Computed values

PET-OMAD-S (machine-learned potential) gives defect chalcopyrite ZnGa2Se4 [I-4] a second-order elastic constant C44 of 37.38 GPa, a VRH Poisson's ratio of 0.229, a longitudinal wave velocity of the polycrystalline aggregate of 3.818 km s⁻¹, a transverse wave speed c_T in a polycrystalline solid of 2.264 km s⁻¹ and a Debye characteristic temperature from elastic data of 260.6 K.

DFT-PBEsol predicts that pretulite (scandium phosphate) has a second-order elastic constant C44 of 99.00 GPa, a highest zone-center phonon frequency of the computed cell of 1055 cm^-1, a VRH Poisson's ratio of 0.282, a longitudinal wave velocity of the polycrystalline aggregate of 8.698 km s⁻¹, a transverse wave speed c_T in a polycrystalline solid of 4.789 km s⁻¹ and a Debye characteristic temperature from elastic data of 726.7 K.

PET-OMAD-S (machine-learned potential) predicts that SrMg2Si2 [P-3m1] has a second-order elastic constant C44 of 22.56 GPa, a VRH Poisson's ratio of 0.355, a longitudinal wave velocity of the polycrystalline aggregate of 4.720 km s⁻¹, a transverse wave speed c_T in a polycrystalline solid of 2.237 km s⁻¹ and a Debye characteristic temperature from elastic data of 254.7 K.

PET-MAD-S 1.6 (machine-learned potential) predicts that AgAuSn [R3m] has a second-order elastic constant C44 of 28.68 GPa, a VRH Poisson's ratio of 0.403, a longitudinal wave velocity of the polycrystalline aggregate of 2.872 km s⁻¹, a transverse wave speed c_T in a polycrystalline solid of 1.159 km s⁻¹ and a Debye characteristic temperature from elastic data of 143.0 K.